We ran r2SCAN on r2SCAN+rVV10 geometries on a free-standing (111) film of 5 cation layers cut from polar orthorhombic (Pca21) Hf0.5Zr0.5O2 (polar axis c, Hf and Zr in alternate planes, with 2 H2O taken up on each face per 45 Å² cell) (remark: not checked against measurements) and found that its energy of the crystal that it was cut from relative to the bulk monoclinic (P21/c) phase is 54.6 meV per cation.
When Os on Si's site in alpha-quartz SiO2 (P3221) (net spin 3 μB at charge -1 and 2 μB at charge -2, in a metastable form at charge -1) is calculated with r²SCAN, the mass-weighted displacement ΔQ between the charge states (-1/-2) is 5.56 amu^½ Å and the largest displacement of an atom between the charge states (-1/-2) is 0.46 Å.
We ran rev-vdW-DF2 on HCOOH on Mo(321) (remark: this method missed its lab check on binding energies) and found that its harmonic free energy of adsorption at 10 Pa (200 °C) is -0.49 eV, its harmonic free energy of adsorption at 10 Pa (300 °C) is -0.23 eV and its harmonic free energy of adsorption at 10 Pa (400 °C) is 0.03 eV.
We ran PBE0-D3(BJ)//ωB97X-D3(BJ) on gaseous CH2C≡CH (name: propargyl radical) (remark: not checked against measurements) and found that its vertical ionization energy is 8.77 eV, its vertical electron affinity is 0.58 eV and its anion vertical detachment energy is 1.37 eV.
We ran r²SCAN on Si occupying Ru sites at the coincidence-lattice interface of RuAl(110) against Ti-terminated TiN(111) (most stable site, one solute atom per 1.64 nm², matched at 13:21 surface cells, rotated by 11.3°, TiN strained by 1.7% and -1.2%) (remark: an idealized interface, with no sites tried inside the TiN) and found that its shortest Si-Ru distance from the solute is 2.60 Å, its shortest Si-Al distance from the solute is 2.61 Å, its shortest Si-Ti distance from the solute is 2.74 Å, its Bader charge of the Si solute is -1.06 e, its Hirshfeld magnetic moment of the Si solute is 0.00 μB and its Voronoi volume of the Si solute is 14.9 Å³.
When Al(NMe2)3 adsorbed on bare anatase TiO2(101) (coverage 0.86 per nm², reacted: split into AlC4H12N2 (on O and Ti) and C2H6N (on Ti), 1 Al-N bond opened) is calculated with r2SCAN+rVV10 (remark: not checked against measurements; counts from the monomer, though the vapour can be largely dimers; other products may be lower), the reactive adsorption energy from the gas (negative if exothermic) is -3.51 eV.
We ran PBE0-D3(BJ)/SMD//B3LYP-D4 on the aqueous cleavage of the Si-O bond of SiF3-OGe(OH)3 (a cluster model of SiGe's oxide) by water (helped by H3PO4) (3 further explicit waters, etchant at 1 mol/L, an alternative to the lowest path found, associative path) (remark: this method missed its lab check) and found that its Gibbs energy barrier at 25 °C (largest rise from the reactants or any minimum reached first) is 42.6 kJ/mol.
When gaseous GaF2Br (name: bromodifluorogallium) is calculated with ωB97M-V//ωB97X-D3(BJ), the Ga 4s share of the extra electron's orbital in the relaxed anion is 41 %, the Ga 4p share of the extra electron's orbital in the relaxed anion is 20 %, the Br 4p share of the extra electron's orbital in the relaxed anion is 17 %, the F 2p share of the extra electron's orbital in the relaxed anion is 13 %, the share of the extra electron's orbital in the relaxed anion that lies outside the free atoms' occupied shells is 8 % and the root-mean-square radius of the extra electron's orbital in the relaxed anion is 2.0 Å.
When the reaction Ru(cymene)(chd) → Ru(cymene)* + chd (Ru(cymene)(chd) = (1,3-cyclohexadiene)(p-cymene)ruthenium) on OH- and NH-terminated β-Si₃N₄(0001) (6.0 OH/nm², 6.0 NH/nm²) (1.50 nm² cell) is calculated with rev-vdW-DF2//r2SCAN+rVV10 (remark: r2SCAN+rVV10 missed its lab check on barriers; a lower path may exist; from a constrained structure, not a true saddle; the slab has a lower form), the activation barrier (from the adsorbed state) is 3.33 eV and the transition-state energy (relative to the separated reactants) is 2.62 eV.
We ran harmonic transition-state theory on optB88-vdW//rev-vdW-DF2 on splitting of CH₂CCC* into co-products CH₂C* and C2* on the (101̄5) face of ruthenium (remark: the same calculation in rev-vdW-DF2 missed its lab check on barriers) and found that its log10 of the forward rate constant in s⁻¹ (200 °C) is 3.0, its log10 of the forward rate constant in s⁻¹ (300 °C) is 4.8, its log10 of the forward rate constant in s⁻¹ (400 °C) is 6.0 and its log10 of the backward rate constant in s⁻¹ (300 °C, per site at unit coverages) is -2.6.
We ran HSE06 on r2SCAN geometries on an O atom (bonded to 2 In and 2 Zn; 3.47 Å from the defect) at an O vacancy holding one H (charge +1; as H on metal; the missing O was bonded to 2 Ga and 1 Zn; nearest metals Ga at 1.9 Å, Zn at 1.9 Å, Ga at 2.4 Å, Ga at 2.4 Å and Ga at 3.4 Å) in amorphous In-Ga-Zn-O (In:Ga:Zn = 2:1:1) (remark: such values missed their lab check; a learned potential made the glass; the sign means little, as η is near 1) and found that its quadrupole coupling C_Q of ¹⁷O is 1.29 MHz.
We ran LAK on r2SCAN geometries on an O atom (bonded to 2 In and 1 Ga; 3.44 Å from the defect) at an O vacancy holding one H (charge -1; as H on metal; the missing O was bonded to 3 Ga; nearest metals Ga at 1.9 Å, Ga at 2.4 Å, Ga at 2.5 Å, Ga at 2.7 Å and Zn at 3.4 Å) in a-InGaZnO₄ model prepared by cooling at 3 K/ps (remark: such values missed their lab check; a learned potential made the glass; it may ionize in a larger cell; metals trap two of the electrons, and in HSE06 such forms are almost never as stable as charge +1) and found that its quadrupole coupling C_Q of ¹⁷O is -4.46 MHz.